{"formula": "gaseous GaH2(hmds)", "case": "hmds: bis(trimethylsilyl)amido", "xc": "PBE0-D3(BJ)", "d(Ga-H), centre to ligand [Å]": 1.546, "d(Ga-N), centre to ligand [Å]": 1.839, "q_IAO of the central Ga [e]": 0.60, "QTAIM atomic charge q(Ga) at the central atom [e]": 1.32}
{"formula": "H-covered Si(001)-2×1, strained by −1.5% in its plane", "case": "reaction Sn (second layer) + Si (top layer) → Sn (top layer) + Si (second layer) (direct exchange between the top two layers; the two bonded atoms swap places directly, with no adatom or vacancy to help), 2.29 nm² cell", "xc": "r²SCAN+rVV10", "remark": "not checked against measurements", "energy of the products relative to the reactants [eV]": -0.02}
{"formula": "Pt", "sg": "Fm-3m", "case": "free-standing 2.94 nm thick (111) film, 13 atomic layers, 300 K, current along [1-21]", "xc": "RPBE on rescaled PBEsol geometries", "remark": "not checked against measurements", "Sharvin conductance per unit width [G₀/nm]": 65.3, "Sharvin conductance per unit cross section G_Sh/A [×10¹⁵ S/m²]": 1.69, "bulk-normalized ballistic conductance per area": 0.828, "electrical conductivity normalized to the bulk value for the same constant relaxation time": 0.712}
{"formula": "amorphous multicomponent oxide with In, Ga and Zn cations in a mole ratio of 1:4:1", "case": "Zn atom (bonded to 4 O; 3.54 Å from the defect) at interstitial H (charge -1; as a hydroxyl; nearest metals Ga at 2.4 Å, Zn at 2.6 Å, In at 2.8 Å, In at 2.9 Å and Ga at 3.2 Å)", "xc": "LAK on r²SCAN geometries", "remark": "such values missed their lab check; a learned potential made the glass; metals trap two of the electrons, and in HSE06 such forms are almost never as stable as charge +1", "nuclear quadrupole coupling constant C_Q of ⁶⁷Zn [MHz]": 22.4}
{"formula": "reconstructed, F-bearing fluorinated wurtzite ZnO(10-10) surface with 1.5 HF/nm² adsorbed", "case": "simulation cell with a 1.34 nm² cross-section parallel to the surface", "xc": "rev-vdW-DF2//r²SCAN+rVV10", "remark": "a rebuilt layer, which a real surface needn't reach", "vacuum level shift relative to the unmodified surface, referenced to the electrostatic potential deep in the slab [eV]": -0.27}
{"formula": "surface-bound Si(CH3)3(N(C(CH3)(NCH3))(CH3)) on a (111)-oriented copper substrate", "xc": "r²SCAN+rVV10//rev-vdW-DF2", "remark": "the same calculation in rev-vdW-DF2 missed its lab check", "adsorbate binding energy (negative = attractive) [eV]": -1.27, "ΔE_f [CH4(g)/NH3(g)/SiH4(g)/H2(g) reference] [eV]": 4.31}
{"formula": "ScSi (scandium silicide)", "sg": "Cmcm", "case": "Si-site vacancy", "xc": "r²SCAN + transition-state theory with r²SCAN vibrations", "remark": "this method missed its lab check on diffusion in compounds", "log₁₀ of the defect's own diffusivity parallel to c (cm²/s, not multiplied by defect concentration) at 300 °C": -8.3}
{"formula": "F-terminated Si(100)-(2×1) (one F per dimer atom)", "case": "Cl atom (bonded to Si of the surface) of reacted SiHCl3 (split into Cl2FHSi (with F from the slab, with no bond to the surface) and Cl (on Si)), coverage 0.85 × 10¹⁴ cm⁻²", "xc": "HSE06 ΔSCF on r²SCAN+rVV10 geometries", "remark": "not checked against measurements; other products may be lower", "Cl 2p3/2 binding energy shift relative to Cl bonded to Si in gas-phase SiHCl3 [eV]": -1.49}